DFT-r2SCAN run on NbRuRhCu (space group Pmmm), on the lattice of NbRuNiCu finished: lowest zone-center optical phonon frequency (negative if imaginary) = 163.1 cm-1, electron-phonon coupling constant λ = 0.383, electronic MFP λe (T = 300 K) = 4.670 nm